DFT results

formula  symmetry  case  theory  remark  computed electronic band gap [eV]
TiIrCoSi  #216  (110) surface plane, t_film = 8.3 Å  r²SCAN  not the ground state  0.00